First-principles data

Compound; Case; Functional; Remark; Point-defect segregation energy from bulk Al3Sc (negative if exothermic) [eV]
diffusion of the pair of substitutional Cl and a vacancy on Al sites along the coincidence interface of Al3Sc(111) with Ta-terminated WC-type TaN(0001); matched at 1:4 surface cells, rotated by 0°, TaN strained by -1.6% and -1.6%; RPBE; "the same calculation in r2SCAN missed its lab check; an idealized interface"; 0.14
diffusion of the pair of substitutional P and a vacancy on Al sites along the Σ11 (113)[1-10] symmetric tilt grain boundary in L12 Al3Sc; -; RPBE; not checked against measurements; -0.56
diffusion of the pair of substitutional S and a vacancy on Al sites along the coincidence interface of Al3Sc(111) with N-terminated TiN(111); matched at 1:4 surface cells, rotated by 0°, TiN strained by -3.4% and -3.4%; DFT (r2SCAN); "this method missed its lab check; an idealized interface"; -0.80
diffusion of the interstitial N along the coincidence interface of Al3Sc(111) with O-terminated α-quartz SiO2(0001); matched at 3:4 surface cells, rotated by 30°, SiO2 strained by 1.7% and 1.7%; RPBE; "the same calculation in r2SCAN missed its lab check; an idealized interface; a lower structure may exist"; -1.69